Simulation summary

Compound; Symmetry; Case; Method; Remark; Result; measured
model 2 of the SiO2/Si(001) interface; -; "Si atom (bonded to 4 O at 1.60 to 1.63 Å; 5.7 Å into the amorphous SiO2 from the interface) in a stack"; HSE06 hybrid DFT; one small model of the interface; IAO partial charge on Si in the ground state 1.85 e; -
clean a-Al2O3 surface; -; reaction Hf(MeCp)2Me(OMe) → Hf(MeCp)2(OMe)* + Me* (Hf(MeCp)2Me(OMe) = methoxo(methyl)bis(methylcyclopentadienyl)hafnium), in-plane cell area 1.11 nm², pressure of the gas 10 Pa; transition-state theory on HSE06-D3(BJ)//r2SCAN+rVV10; "r2SCAN+rVV10 missed its lab check on sticking probabilities; no saddle was found; one patch of a glass that a learned potential made; the adsorbed molecule has a nearly broken bond; the product can fall back, so it assumes a further step that takes 1 s"; "common logarithm of the net per-site reaction rate in s⁻¹ at 150 °C, competition from other reactions ignored 4.1; common logarithm of the net per-site reaction rate in s⁻¹ at 250 °C, competition from other reactions ignored 4.1; common logarithm of the net per-site reaction rate in s⁻¹ at 350 °C, competition from other reactions ignored 4.0; common logarithm of the net per-site reaction rate in s⁻¹ at 450 °C, competition from other reactions ignored 3.5"; -
the gas-phase reaction [ZnH(SH)]2 → 2 ZnH(SH); -; -; ωB97M-V//PBE0-D3(BJ); not checked against measurements; "enthalpy of dissociation at 298 K 83.5 kJ/mol; Δ_rG (298 K, 1 bar) 35 kJ/mol; Δ_rG (500 K, 1 bar) 2 kJ/mol; Δ_rG (700 K, 1 bar) -30 kJ/mol"; -
P42/nmc tetragonal HfO2, Gd on 6.25% of cation sites, compensating O vacancies on 1.56% of O sites; -; Hf30Gd2O63 SQS supercell, one configuration, matched to the polar phase's (111) plane at +3% biaxial strain, own lowest-energy orientation; r2SCAN meta-GGA; "not checked against measurements; the tetragonal cell is distorted, and is tetragonal only on average"; mean optical dielectric constant 4.60; -
trigonal V2N; P-31m; Cu interstitial migration; HSE06 on r2SCAN geometries; "not checked against measurements; a hybrid on so coarse a k-mesh is unreliable in a metal"; migration energy in the (001) plane 1.49 eV; -
hydroxylated α-cristobalite SiO2(101) (single silanols, 4.9 OH/nm²); -; "reaction O-AlEt2* + H → O-AlEt(CH2CH2)* + H2 (hydrogen abstraction by a radical; following O-H* + AlEt3 → O-AlEt2* + C2H6; the grafted Al is bonded to one O and one OH of the surface), simulation box cross-sectional area: 1.63 nm2"; r2SCAN+rVV10; charges from the smooth valence density; AIM charge of the reacting C atom in the transition structure -0.02 e; -
Ni2Si; Pnma; (001) surface, outer planes as cut: Ni/Ni/Si/Ni at depths of 0.0/0.7/1.3/1.7 Å, axes: 5.0 × 3.7 × 7.0 Å; optB88-vdW//rev-vdW-DF2; not checked against measurements; E_vac − E_F 4.94 eV; Ni2Si (Pnma): work function = 4.9 eV
H2 on clean Ti(0001); -; molecular adsorption, coverage 0.84 nm⁻²; vdW-DF2; "the same calculation in r2SCAN+rVV10 missed its lab check; at best metastable, as a reacted form is lower in r2SCAN+rVV10"; adsorption energy, negative when adsorption is favourable -0.09 eV; -
amorphous InGaZnO_x (In/Ga/Zn molar ratio 1/1/2); -; O atom (bonded to 1 In, 1 Ga and 1 Zn at 1.83 to 2.13 Å), quenched structure 5, no defects; LAK on r2SCAN geometries; "such values missed their lab check; a learned potential made the glass"; ¹⁷O NMR quadrupolar coupling parameter C_Q 4.97 MHz; -
a-InGaZnO4 model prepared by cooling at 270 K/ps; -; "In atom (bonded to 6 O; 2.08 Å from the defect) at an O vacancy holding one H (charge +1; as H on metal; the missing O was bonded to 1 In, 1 Ga and 2 Zn; nearest metals Ga at 1.9 Å, Zn at 2.0 Å, In at 2.1 Å, Zn at 2.6 Å and Ga at 3.5 Å)"; r2SCAN meta-GGA; "not checked against measurements; a learned potential made the glass; without the cell's charged background, about 0.2 eV higher per unit of positive charge; with the core hole its sign may differ"; "initial-state In 1s core-level binding energy shift relative to the In average in the defect-free film 0.27 eV; initial-state contribution to the In 1s binding energy shift, referenced to the same atom with no defect present 0.34 eV"; -
bare Cu(111) slab; -; "surface Cu atom (bonded to H and 9 Cu, and to Si of the adsorbate; 0.1 Å above the adsorbate-free surface's top heavy atom; one of 2 alike) beside intact adsorbed SiH3(NiPr2), coverage 1.14 × 10¹⁴ cm⁻²"; PBEsol ΔSCF on r2SCAN+rVV10 geometries; "its lab check passed, but had no case like this; at best metastable, as a reacted form is lower"; "BE(Cu 2p3/2) relative to the Fermi edge with single-line experimental calibration 933.32 eV; Cu 2p3/2 relative binding energy (substrate line set to zero) 0.51 eV"; -
hexagonal GeO2; -; (V_O + V_O) complex, charge +1, spin 1/2, about C1 symmetry, nucleus: O with 2 Ge at 1.73 to 1.77 Å, 3.55 Å from the atom with the most spin; r2SCAN on HSE06 geometries; "this charge is never the stable one; in a test radical the isotropic part was over 25% off the all-electron value"; "a_iso(¹⁷O) -20.1 MHz; A_dip(¹⁷O) (A∥ = A_iso + 2A_dip) -3.97 MHz"; -
a-InGaO (In:Ga = 3:1); -; "O atom (bonded to 1 In and 2 Ga; to 2 In and 1 Ga without the defect; 2.46 Å from the defect) at an O vacancy holding one H (charge -1; as H on metal; the missing O was bonded to 2 In and 1 Ga; nearest metals In at 2.0 Å, In at 2.0 Å, In at 3.4 Å, In at 3.4 Å and In at 3.5 Å)"; LAK on r2SCAN geometries; "such values missed their lab check; a learned potential made the glass; metals trap two of the electrons, and in HSE06 such forms are almost never as stable as charge +1"; ¹⁷O NMR quadrupolar coupling parameter C_Q 5.15 MHz; -
P-for-W substitution at the (211) twin boundary in C11b WSi2; -; replacing the least crowded tungsten atom, one solute atom for every 0.85 nm²; r2SCAN meta-GGA; not checked against measurements; segregation energy relative to a substitutional site in bulk WSi2 (negative = favorable segregation) -2.08 eV; -
β-Si3N4; P63/m; Si on N's site next to a vacancy of N, on the N site with 3 Si neighbours at a mean 1.74 Å and the N site with 3 Si neighbours at a mean 1.74 Å, net spin 0 μB at charge 0 and 1 μB at charge -1, in a metastable form at charge 0; HSE06 hybrid DFT; "one charge is never the lowest (negative U); such values missed their lab check"; "E(q = 0, R_eq of q = -1) − E(q = 0, R_eq of q = 0) 0.72 eV; HR factor, q = 0, starting at the q = -1 geometry 17; effective vibrational quantum ħΩ at charge 0 along the generalized coordinate Q between charge states 0 and -1 33 meV; E(q = -1, R_eq of q = 0) − E(q = -1, R_eq of q = -1) 0.75 eV; HR factor, q = -1, starting at the q = 0 geometry 19; effective vibrational quantum ħΩ at charge -1 along the generalized coordinate Q between charge states 0 and -1 31 meV"; -
the reaction CHNH2* → CNH2* + H* on Co(0001); -; -; harmonic transition-state theory on RPBE//rev-vdW-DF2; the program warned about an electronic state; "decadic logarithm of the forward rate coefficient in s⁻¹ at 200 °C 13.0; decadic logarithm of the forward rate coefficient in s⁻¹ at 300 °C 13.1; decadic logarithm of the forward rate coefficient in s⁻¹ at 400 °C 13.1; log10 of the reverse rate constant in s⁻¹ at 300 °C, per site at unit coverages 5.3"; -